First-principles data

Mg in the Σ7 (0001) twist grain boundary of HCP Ru (areal solute density 1/1.33 nm⁻²) was studied in GGA-PBEsol (remark: the same calculation in r2SCAN missed its lab check), where its min E_seg vs. substitutional solute in bulk Ru (E_seg < 0: segregation favored) equals -0.76 eV.